First-principles data

At the GGA-PBEsol level, Ru diffusion along the fcc Cu Σ3[1-10](111) STGB (remark: the same calculation in r2SCAN missed its lab check) shows a segregation energy from its most stable site in bulk Cu (negative if bound) of 0.03 eV.